Computed values

high quartz (silicon(IV) oxide); TPSS; electron effective mass: 0.54 m_e [experimental value: SiO2 (amorphous): electron mass 0.5 m_e (film, tunnelling effective mass, thermally grown thin oxide, Fowler-Nordheim tunnelling)]
HfSiO4 (P2), -2.25% uniaxial strain along [010]; GGA-PBEsol; electron effective mass: 0.61 m_e